According to DFT (PBEsol), α-Ta2C (P-3m1, #164) (remark: without LO-TO splitting) has a highest zone-center phonon frequency of 669 cm-1.

In experiments on NbC (Fm-3m), the zone-centre TO phonon is 17 THz (zone-centre optical mode, TO and LO not distinguished). At the r2SCAN meta-GGA level, cubic NbC (remark: without LO-TO splitting) shows a highest zone-center phonon frequency of 514 cm-1.